Ge3≡Ge• dangling bond near the GeO2/Ge(110) interface, 0.8 Å into the Ge from interface 2, total charge 0, reaction: Ge• + H2 → Ge-H + H by r2SCAN (remark: one path at one site in one model; not checked against measurements) -> reaction energy from separated reactants to separated products 1.62 eV
a Si dangling bond (backed by two Si and one Ge) near the interface of SiO2 on Si0.5Ge0.5(001) strained to Si, 0.8 Å into the Si0.5Ge0.5 from interface 2, total charge 0, reaction: Si• + HCl → Si-Cl + H by r2SCAN (remark: one path at one site in one model; not checked against measurements) -> reaction energy from separated reactants to separated products 1.15 eV
N3≡Si• dangling bond near the Si3N4/Al0.25Ga0.75N polar-face interfaces, 1.0 Å into the amorphous Si3N4 from interface 2, the N face, (000-1), of Al0.25Ga0.75N against Si3N4, total charge 0, reaction: Si• + HF → Si-F + H by HISS (remark: one path at one site in one model; not checked against measurements) -> reaction energy from separated reactants to separated products -0.82 eV
a C dangling bond (backed by three Si) near the interface of Al2O3 on 4H-SiC(0001), 1.0 Å into the 4H-SiC from interface 2, the C face, (000-1), of 4H-SiC against Al2O3, total charge 0, reaction: C• + H2 → C-H + H by RPBE (remark: one path at one site in one model; an end point may not be fully relaxed; the same calculation in HSE06 missed its lab check) -> reaction energy from separated reactants to separated products 0.62 eV
Si dangling bond (backed by two Si and one O) near the interface of SiO2 on Si(001) under 1.5% biaxial tension, 0.7 Å into the Si from interface 2, total charge 0, reaction: Si• + H2 → Si-H + H by LC-ωPBE (remark: one path at one site in one model; the same calculation in HSE06 missed its lab check) -> reaction energy from separated reactants to separated products 1.06 eV
Si dangling bond back-bonded to two N and one O near the Si2N2O/Si(001) interface, 3.4 Å into the amorphous Si2N2O from interface 2, total charge 0, reaction: Si• + H2 → Si-H + H by LC-ωPBE (remark: one path at one site in one model; an end point may not be fully relaxed; not checked against measurements) -> reaction energy from separated reactants to separated products 0.77 eV
Si3≡Si• dangling bond near the HfSiO4/Si(001) interface, 0.6 Å into the Si from interface 1, the upper (001) face of Si against HfSiO4, total charge 0, reaction: Si• + HF → Si-F + H by RPBE (remark: one path at one site in one model; not checked against measurements) -> reaction energy from separated reactants to separated products 0.76 eV
N3≡Ga• dangling bond near the SiO2/Al0.25Ga0.75N polar-face interfaces, 0.6 Å into the Al0.25Ga0.75N from interface 1, the metal face, (0001), of Al0.25Ga0.75N against SiO2, total charge 0, reaction: Ga-H + HF → Ga-F + H2 by HISS (remark: one path at one site in one model; may include a change elsewhere in the stack; not checked against measurements) -> reaction energy from separated reactants to separated products -0.60 eV
undercoordinated Si atom with three C neighbours near the interface of 4H-SiC/SiO2 on the polar faces of the 4H-SiC, 0.8 Å into the 4H-SiC from interface 1, the Si face, (0001), of 4H-SiC against SiO2, total charge 0, reaction: Si• + H2 → Si-H + H by r2SCAN (remark: one path at one site in one model; the same calculation in HSE06 missed its lab check) -> reaction energy from separated reactants to separated products 1.03 eV
N3≡Ga• dangling bond near the Si3N4/GaN polar-face interfaces, 0.6 Å into the GaN from interface 1, the Ga face, (0001), of GaN against Si3N4, total charge 0, reaction: Ga• + H2 → Ga-H + H by r2SCAN (remark: one path at one site in one model; not checked against measurements) -> reaction energy from separated reactants to separated products 1.31 eV
a Ga dangling bond (backed by two As and one O) near the interface of Al2O3 on cation-terminated In0.5Ga0.5As(001), 0.5 Å into the In0.5Ga0.5As from interface 2, the lower cation-terminated (001) face of In0.5Ga0.5As against Al2O3, total charge 0, reaction: Ga• + H2 → Ga-H + H by HISS (remark: one path at one site in one model; not checked against measurements) -> reaction energy from separated reactants to separated products 1.38 eV
As dangling bond bonded to three Ga in the HfO2/GaAs(110) interfacial region, 1.2 Å into the GaAs from interface 2, the lower (110) face of GaAs against HfO2, total charge 0, reaction: As• + H2 → As-H + H by r²SCAN+rVV10 (remark: one path at one site in one model; not checked against measurements) -> reaction energy from separated reactants to separated products 1.64 eV